Simulation summary

## first transition state in the aqueous cleavage of the Si-Si bond of Si(OSiH3)2(SiH3)-SiH3 (a cluster model of silicon under its native oxide) by HF, 3 further explicit waters, etchant at 1 mol/L, associative path; at this point: Si-F forms and 2 H transfers
B3LYP-D4/C-PCM results
Si-Si distance (bond to the leaving group): 2.350 Å
magnitude of the imaginary frequency: 494 cm-1
Si-F distance (forming bond): 1.942 Å
angle between the forming bond and the bond to the leaving group: 88 degrees

## amorphous Al2O3 surface bearing 7.2 OH groups per nm², reaction [C6H13S]* + Mo(CO)6 → [C6H13S]Mo(CO)5* + CO at a full inhibitor layer of hexanethiol (bound by HexSH + OH* → C6H13S* + H2O; 4.5 per nm²), less one molecule per cell,, 1.11 nm² periodic slab, gas held at 10 Pa
transition-state theory on ωB97M-V//r2SCAN+rVV10 results
remark: not checked against measurements; one patch of a glass that a learned potential made; the slab has a lower form; with estimated vibrations
log10 of the net rate per site in s⁻¹, ignoring competing reactions (150 °C): -21.3
log10 of the net rate per site in s⁻¹, ignoring competing reactions (250 °C): -17.3
log10 of the net rate per site in s⁻¹, ignoring competing reactions (350 °C): -14.6

## gas-phase dissociative ionization e⁻ + ZnHPh → ZnH⁺ + Ph + 2 e⁻
PBE0-D3(BJ)//ωB97X-D3(BJ) results
remark: not checked against measurements
thermochemical threshold energy at 0 K: 11.30 eV

## near-interface O vacancy with incorporated NH in model 2 of the a-SiO2/a-InGaZnO4 stack, distance from interface 1 into the amorphous InGaZnO4: 2.3 Å
hybrid DFT (HSE06) results
remark: one site in one model; the passivant doesn't stay bonded at the defect; this method missed its lab check
isotropic N-14 hyperfine coupling of the atom with the most spin (charge state +3): 21.4 MHz

## Ir(111) with a quarter monolayer of O adsorbed at fcc hollows in a (2×2) pattern, B atom (bonded to O and 3 Ir of the surface) of reacted BH3 (split into B (on Ir and O), 2 × H (on Ir) and OH (with O from the slab, with no bond to the surface)), surface concentration Γ = 0.98 nm⁻²
RPBE ΔSCF on r2SCAN+rVV10 geometries results
remark: its lab check passed, but had no case like this; other products may be lower
core-level B 1s binding energy (from the Fermi level, calibrated to one measured line): 190.07 eV

## LaZn2 (Imma), r2SCAN structure, axes a < c < b
PBEsol + Boltzmann transport with a constant mean free path results
remark: the same calculation in r2SCAN missed its lab check
ordinary weak-field Hall coefficient at 295 K (negative if electron-like) (field along a): -0.035 ×10⁻¹⁰ m³/C
ordinary weak-field Hall coefficient at 295 K (negative if electron-like) (field along b): -2.65 ×10⁻¹⁰ m³/C
ordinary weak-field Hall coefficient at 295 K (negative if electron-like) (field along c): 4.79 ×10⁻¹⁰ m³/C
ordinary weak-field Hall coefficient at 295 K (negative if electron-like) (averaged over directions): 0.702 ×10⁻¹⁰ m³/C

## pristine W(110) surface, etch step XeF2(g) → F (on 1 W) + XeF (on 3 W) (XeF2 breaking its Xe-F bond), 1.13 nm² surface cell
r2SCAN+rVV10 results
remark: not checked against measurements
reaction energy (from the separated reactants to the product): -3.53 eV

## Re(0001) with 1.0 F/nm² on the terrace, etch step *ReO3 + *F → ReO3F(g) (the Re is an adatom, and takes F from the terrace), 1.05 nm² surface cell
RPBE//r2SCAN+rVV10 results
remark: not checked against measurements
reaction energy (to the separated products): 0.75 eV

## amorphous In-Zn oxide (In:Zn = 1:3), O atom (bonded to 3 Zn at 1.89 to 1.93 Å), defect-free, quenched sample 3
HSE06 on r2SCAN geometries results
remark: such values missed their lab check; a learned potential made the glass
quadrupole coupling C_Q of ¹⁷O: 3.92 MHz

## bare Ru(0001) surface, surface Ru atom (bonded to 9 Ru, and to N and Si of the adsorbate; level with the adsorbate-free surface's top heavy atom) beside reacted trisilylamine (split into H6NSi3 (on Ru) and 3 × H (on Ru)), surface concentration Γ = 0.99 nm⁻²
r2SCAN+rVV10 results
remark: other products may be lower
shortest bond length Ru-Ru: 2.57 Å
longest bond length Ru-Ru: 2.75 Å
bond length Ru-N (to the adsorbate): 2.20 Å
bond length Ru-Si (to the adsorbate): 2.65 Å

## the reaction SiH3SiH2* → SiH3* + SiH2* on Si-terminated Mo3Si(110)
r2SCAN+rVV10//rev-vdW-DF2 results
remark: the same calculation in rev-vdW-DF2 missed its lab check; an adsorbate has partly split
activation barrier from the adsorbed reactant: 0.42 eV

## amorphous HfO2 bearing 6.7 OH groups per square nanometer, surface Hf atom (bonded to 5 O, and to O of the adsorbate; 2.4 Å below the adsorbate-free surface's top heavy atom) beside reacted HCHO (turned into CH3O2 (with OH from the slab, on Hf)), surface concentration Γ = 0.84 nm⁻²
PBEsol ΔSCF on r2SCAN+rVV10 geometries results
remark: its lab check passed, but had no case like this; one small patch, and a learned potential made the glass; other products may be lower; less sure for a transition metal in a compound
core-level Hf 4f7/2 binding-energy shift (relative to the substrate's own line): 0.34 eV

## O-vacancy defect with NH added, near the a-HfO2/a-In2O3 heterointerface, distance from interface 1 into the amorphous HfO2: 5.4 Å
HISS results
remark: one site in one model; a metastable level in HSE06; the passivant doesn't stay bonded at the defect; a nearby site is lower; a lower state of another sort isn't counted; includes a wider rearrangement of the stack; the same calculation in HSE06 missed its lab check
transition level above valence band of amorphous In2O3 (+3/+2): 1.90 eV
transition level above valence band of amorphous In2O3 (+2/+1): 2.44 eV

## Cl_Ni defect 1.4 Å beneath the Al-terminated (100) surface of NiAl
rev-vdW-DF2 results
remark: this method missed its lab check on pure metals; the clean slab may be magnetic; metastable, as the impurity lies over 1 eV lower away from the site
substitution energy (Cl taken from gaseous HCl minus ½ H2, Ni returned to ferromagnetic solid Ni): 3.51 eV

## the 180° domain wall on (10-10) in wurtzite Al0.667Y0.333N, the zigzag inversion boundary IDB*, one random arrangement of 216 sites
LDA on r2SCAN+rVV10 geometries results
remark: not checked against measurements
wall energy: 130 mJ/m²
mean barrier for the wall to move one step, held flat: 338 mJ/m²

## 4H-silicon carbide (P63mc, No. 186), V_C–B_Si complex, 4H polytype, charge -1, C1 symmetry, local vibrational mode: the 2nd highest of 2, mostly of atoms other than the defect's B, in a phonon gap
PBEsol at r2SCAN's lattice results
remark: its lab check passed, but had no case like this
harmonic wavenumber: 692 cm-1

## gas-phase EI fragmentation pathway SiHClBr2 + e⁻ → SiHBr2 + Cl⁺ + 2e⁻
r2SCAN-D4//ωB97X-D3(BJ) results
remark: not checked against measurements
thermochemical threshold energy at 0 K: 17.52 eV

## amorphous HfO2 on amorphous InGaZnO4, Zn atom (bonded to 3 O at 1.91 to 1.99 Å; 2.9 Å into the amorphous InGaZnO4 from the interface) in a stack
HSE06 ΔSCF results
remark: atoms' shifts narrowly missed their lab check; one small model of the interface
core-level Zn 2p binding-energy shift (relative to the mean line inside the amorphous InGaZnO4): -0.07 eV

## gaseous CoOI2, name: diiodooxocobalt
ωB97M-V//ωB97X-D3(BJ) results
remark: a ground state's spin is unsure
electronic energy of the quartet relative to the sextet: 0.02 eV

## NH3 adsorbed on GaN(0001), with H on three in four of the top Ga atoms, molecular adsorption, coverage 0.95 nm⁻²
ωB97M-V//r2SCAN+rVV10 results
remark: not checked against measurements; the slab has an unscreened polarization field
adsorption energy (negative if bound): -2.02 eV

## β-gallium oxide, V_Ga, Ga site, CN = 4 (O), d_avg = 1.84 Å, M = 1 μB (q = 0), 2 μB (q = -1), metastable at q = 0
HISS + one-dimensional multiphonon theory with HSE06 coupling results
remark: one charge is never the lowest (negative U); may be a broken-symmetry spin state; the host also self-traps holes; from an extrapolated curve; other routes probably dominate; such values missed their lab check badly, and real capture can be far faster
direct multiphonon capture cross-section at 300 K (hole capture at charge -1): 5.3e-15 cm²

## amorphous InGaZnO4, Zn atom (bonded to 4 O; 2.19 Å from the defect) at an O vacancy (charge 0; the missing O was bonded to 1 In and 3 Zn; nearest metals In at 1.6 Å, Zn at 1.8 Å, Zn at 2.2 Å, Zn at 2.6 Å and In at 3.2 Å)
DFT (r2SCAN) results
remark: such values missed their lab check; a learned potential made the glass
quadrupole coupling C_Q of ⁶⁷Zn: 36.1 MHz
field-gradient asymmetry η: 0.45

## tetragonal (P42/nmc) HfO2 with Al on 6.25% of the cation sites and compensating vacancies on 1.56% of the O sites, clamped to the polar phase's (111) plane at +1% biaxial strain, in its own lowest orientation, one quasi-random Hf30Al2O63 cell
HSE06 on r2SCAN+rVV10 geometries results
remark: not checked against measurements; the tetragonal cell is distorted, and is tetragonal only on average
highest filled level relative to the polar Pca21 film's (aligned at the anions): -0.08 eV
lowest empty level relative to the polar Pca21 film's (aligned at the anions): 0.54 eV

## C (Fd-3m), Al on C's site at the intrinsic stacking fault on (111), charge -1
r2SCAN (VASP) results
Bader charge of Al (on the site nearest the fault plane): 2.3 e
shortest Al-C distance (on the site nearest the fault plane): 1.780 Å
displacement of Al off its site (on the site nearest the fault plane): 0.01 Å
Bader charge of Al (far from the fault): 2.3 e
shortest Al-C distance (far from the fault): 1.770 Å
displacement of Al off its site (far from the fault): 0.00 Å